Simulation summary

According to r²SCAN+rVV10, the etch step (*Ge)(*GeF)(*Si)SiF + H(g) → (*Ge)(*GeF)SiHF + *Si• (H• breaking the Si-Si back bond) on (2×1)-reconstructed Si0.5Ge0.5(100) surface with each dimer atom terminated by one fluorine atom (at a site with one Si that starts bonded to F at 1.59, Si at 2.35, Ge at 2.39 and Ge at 2.47 Å, whose 2.35 Å bond breaks, 1.22 nm² cell) (remark: one random arrangement of the alloy) has a ZPE correction to the reaction energy (separated reactants → product) of 0.20 eV.